According to r2SCAN, Ti₈RhPd₃ (space group P4/mmm, no. 123) has a width of the energy range where the principal components of Re ε differ in sign of 0.00 eV and a mean imaginary dielectric constant ε₂ due to interband transitions at wavelengths of 800 to 2500 nm of 40. According to r2SCAN, LaPd4Zn8 (space group I4/mmm) has a width of the energy range where the principal components of Re ε differ in sign of 0.00 eV and a mean imaginary dielectric constant ε₂ due to interband transitions at wavelengths of 800 to 2500 nm of 41.